First-principles data

According to BSE on r2SCAN, Ca4YO(BO3)3 (space group Cm) (element: O, site: O2) has a depth of the O K edge's first peak under the conduction band by the Bethe-Salpeter equation of 1.3 eV and a linear dichroism of the O K edge of 3.97 Mb.
At the AMSET without the carriers' screening of phonons (r2SCAN's bands fitted to HSE06's, with spin-orbit coupling) level, cubic Sc4C3 (scandium carbide) (space group #220) shows a share of polar phonons in the pure crystal's scattering of electrons at 300 K of 88 %, a ratio of the best axis's peak power factor with electrons at 300 K by AMSET to the worst axis's at that doping of 1.0, a peak power factor with electrons at 300 K by AMSET along the best axis of 16.3 μW/(cm K²), a conductivity with 10¹⁹ electrons per cm³ at 300 K by AMSET of 254 S/cm and a mobility with 10¹⁹ electrons per cm³ at 300 K by AMSET of 158 cm²/(V s).
According to HSE06, of the electrons alone, at long wavelengths, monoclinic K6Ti2O7 (potassium titanium oxide) (space group #14) has a birefringence of 0.014 and a refractive index of 1.597.
According to vdW-DF-cx, monoclinic SbTe2Se6 (space group #12) has a volume of 26.5 Å³ per atom.
At the r2SCAN level, Zr4Cu3 (space group I4/mmm) shows a density of 7.23 g/cm³, an energy above competing phases of 38 meV/atom, a cohesive energy of 5.03 eV/atom and a states at Fermi level of 0.68 per eV per atom.
According to HSE06, tetragonal Ca4Bi2O (calcium bismuth oxide) (space group #139) has a volume of 26.5 Å³ per atom.
At the r2SCAN level, the (10-11) face of rhombohedral BaGa2Sb2O7 (space group #155) shows a surface energy of 0.77 J/m².
At the r2SCAN+rVV10 level, the (0001) surface of SrBi2O6 (space group P-31m) (remark: perhaps lowered by a distortion) shows a surface energy of 1.60 J/m².
According to r2SCAN, W3TeO12 (space group P1) has a density of 7.16 g/cm³, an energy above competing phases of 15 meV/atom and a cohesive energy of 5.72 eV/atom.
At the r2SCAN+U level, SmCu3Fe4O12 (space group Im-3) (remark: 4f moments left out) shows a largest atomic moment of 3.90 μB, a magnetisation of 0.00 T and a lead of parallel spins over the best other order of -195 meV per magnetic atom.
According to r2SCAN, LiCaPd (space group Pnma) has a width of the hyperbolic range of photon energy of 0.00 eV, a chroma C* of 3, a lightness L* of 79, a redness a* of 0.00, a yellowness b* of 3 and a least plasma energy over polarisations of 3.48 eV.
According to r2SCAN, the (103) face of orthorhombic La2ThS5 (lanthanum thorium sulfide) (space group #62) (remark: perhaps lowered by a distortion) has a surface energy of 0.72 J/m².
At the the Boltzmann equation for a metal (r2SCAN, scaled by Ziman's formula, with PBEsol's spin-orbit correction) level, orthorhombic TaAlGe (tantalum aluminum germanide) (space group #43) shows a phonon-limited resistivity at 77 K by Ziman's formula in r2SCAN, with any correction for spin-orbit coupling of 2.93 μΩ cm.
According to HSE06, orthorhombic Ca2VO3 (calcium vanadium oxide) (space group #71) has a computed least direct gap of 0.41 eV.
According to linear response in r2SCAN, tetragonal Tm-Pt-Sn compound TmPt7Sn2 (space group #139) has an electron-phonon coupling λ in r2SCAN of 0.28.
At the r2SCAN level, tetragonal U-Mg-Ir compound UMg3Ir4 (space group #123) shows a depth of absorption at 30.4 nm by TDDFT of 16.7 nm, a depth of absorption at 58.4 nm by TDDFT of 8.3 nm, a reflectance at 30.4 nm by TDDFT of 1.16 % and a reflectance at 58.4 nm by TDDFT of 10.4 %.